Computed values

With r2SCAN, we obtain for Fe5Co6Ge(001) [Immm] a surface energy of 2.24 J/m². With r2SCAN, we obtain for Ni5Rh6 [P-1] a net magnetic moment μ of 0.75 μB/atom. Calculations on FeIr3 [Pm-3m] with r2SCAN yield a maximum on-site magnetic moment of 3.21 μ_B, a magnetisation μ_0M of 0.00 T, a magnitude of the spin polarisation P at the Fermi energy of 0.00 % and a magnetic energy difference ΔE = E_other − E_FM (lowest-energy other order) of -53 meV per magnetic atom. With HSE06, we obtain for Sc2WO6 [Pbcn] a calculated band-gap energy of 4.40 eV. Calculations on interstitial O in Sr2Pd6Ge [C2/m] with r2SCAN yield an interstitial oxygen binding energy of 1.52 eV, a V(host + one O atom) − V(host) of 10.0 Å3 and a difference in total cell magnetic moment (with minus without one interstitial O atom) of 0.00 μ_B. Calculations on CsGeTaS5 [P-1] with G0W0@r2SCAN (with r2SCAN's spin-orbit coupling added) yield a calculated E_g^dir (G0W0+SOC) of 2.92 eV and a calculated minimum direct gap minus fundamental gap from G0W0 with spin-orbit coupling of 0.03 eV. With r2SCAN+rVV10, we obtain for ordered Ga0.5Al0.5PS4 [P222] a heat of formation of -0.57 eV/atom. With r2SCAN, we obtain for Ca3NiPd [P21/m] a heat of formation of -0.34 eV/atom. Calculations on MgPd(101) [P4/mmm] (slab: large) with RPBE (remark: relaxed again to a c axis 8% shorter than its try's) yield an E_ad of H using RPBE of -0.227 eV, an E_ads of CO (RPBE) of -0.78 eV and an E_ads(H) − E_ads(CO) (RPBE) of 0.55 eV. With r2SCAN, we obtain for Mg4Ag5In [P4/mmm] a volume per atom of 18.3 Å3/atom. With r2SCAN+rVV10, we obtain for ZrCoIn [Pmma] a volume per atom of 17.7 Å3/atom. With r2SCAN, we obtain for Fe8Ni [I4/mmm] a calculated band-gap energy of 0.00 eV.